First-principles data

We ran r²SCAN-D4/SMD//B3LYP-D4 on cleavage of the Si–O bond in Si(CH₃)₂(OH)-OSi(OH)₃, a molecular model of low-k organosilicate glass, by aqueous HF + H₃O⁺ (1 M pre-complexed etchant, +3 explicit H2O, direct reaction, no adduct formed) (remark: this method missed its lab check; the change with temperature is unreliable) and found that its log10 of the Eyring rate per bond in s⁻¹ (80 °C, 1 mol/L of preassociated etchant) is 0.8.

When the third intermediate in the aqueous cleavage of the Si-N bond of SiF3-NHSiH3 (a cluster model of silicon nitride) by HF2⁻ (6 further explicit waters, etchant at 1 mol/L, associative path; at this point: adduct) is calculated with ωB97M-V/SMD//B3LYP-D4, the Si-N Wiberg bond order (bond to the leaving group) is 0.45, the intrinsic atomic orbital charge on the central Si is 2.00 e, the intrinsic atomic orbital charge on the leaving N is -0.95 e and the Si-O Wiberg bond order (new bond) is 0.74.

We ran r²SCAN+rVV10 on a single Bi adatom on Mo(211) (remark: the slab's magnetism may be an artefact) and found that its energy change on exchange with a surface atom is 1.640 eV.

When OH adsorbed on Ir(211) precovered with 1.6 (MeCp) per nm² (1.82 nm² cell) is calculated with RPBE//rev-vdW-DF2 (remark: the same calculation in rev-vdW-DF2 missed its lab check on clean surfaces; the clean surface's cell may differ in width), the change in adsorption energy from the clean surface (positive if weaker) is 0.09 eV.

When the step 1,3-cyclohexadiene* → cyclo[CH₂CHCHCHCHCH]* + H* on Ru(0001) bearing a precoverage of 5.9 Cl atoms per nm² (1.02 nm² cell, chd: 1,3-cyclohexadiene) is calculated with harmonic transition-state theory on RPBE//rev-vdW-DF2, the log10 of the backward rate constant in s⁻¹ (300 °C, per site at unit coverages) is 8.5.

We ran HSE06 on a Fe dopant on a Ga site adjacent to an As dopant on a N site (Fe_Ga–As_N) in wurtzite GaN (minimum-energy configuration at every charge state) (remark: not checked against measurements) and found that its transition level above the valence band top at a hydrostatic volume change of -1.5% (+1/0) is 1.211 eV, its transition level above the valence band top at a hydrostatic volume change of +1.5% (+1/0) is 1.150 eV, its transition level above the valence band top at -2% biaxial strain in the (001) plane (+1/0) is 1.005 eV, its transition level above the valence band top at +2% biaxial strain in the (001) plane (+1/0) is 1.190 eV, its transition level above the valence band top at -1% strain under uniaxial stress along [100] in the most favourable orientation (+1/0) is 1.115 eV and its transition level above the valence band top at +1% strain under uniaxial stress along [100] in the most favourable orientation (+1/0) is 1.170 eV.

We ran PBEsol on the band of the bend of CH bonded to two C (the 3rd highest in wavenumber of 3 such; one mode per cell) at the reacting site after the step aniline → NHPh* + H* (aniline dissociates at a bond to H) on clean (0001) surface of cobalt (supercell cross-section 0.8 nm²) (remark: not checked against measurements; the product may have lower forms) and found that its infrared intensity (per cell, field normal to the surface) is 2.1 km/mol.

We ran r2SCAN on diffusion of the pair of substitutional Ti and a vacancy on Al sites along the (112)[1-10] symmetric tilt grain boundary in θ-CuAl2 (remark: not checked against measurements; the defect's lowest form includes an antisite, and might come apart) and found that its segregation energy from the same defect in bulk CuAl2 (negative if bound) is -0.49 eV.